{"compound": "monoclinic Co1 Ir2 Te6", "space_group": "C2/m", "method": "r2SCAN", "mean Bader effective charge QB of Co [e]": 0.21, "mean Bader effective charge QB of Ir [e]": -0.39, "mean Bader effective charge QB of Te [e]": 0.10}
{"compound": "KTl2GaI4", "space_group": "P2/m", "method": "r2SCAN+rVV10", "mean Bader effective charge QB of K [e]": 0.81, "mean Bader effective charge QB of Tl [e]": 0.59, "mean Bader effective charge QB of Ga [e]": 0.58, "mean Bader effective charge QB of I [e]": -0.64}